DFT results

crystal & symmetry & system & functional & migration barrier for interstitial H, by a learned potential [eV] & migration barrier for interstitial H in all three directions, by a learned potential [eV] \\
\hline
C15 LaMg2 & Fd-3m & ion: H, by: interstitial & the learned potential PET-MAD (on structures that it relaxed and DFT didn't) & 0.18 & 0.18 \\